Calculated properties

gas-phase reaction HfCl4(PH3) → HfCl4 + PH3 / PBE0-D3(BJ) / Hf-P bond length to the leaving ligand in the reactant 2.849 Å / total Wiberg-Mayer bond order to the dissociating ligand 0.37 / reciprocal of the compliance constant of the bond that breaks 50 N/m / net Bader charge on the leaving group in the reactant 0.09 e / unrelaxed electronic dissociation energy 79 kJ mol⁻¹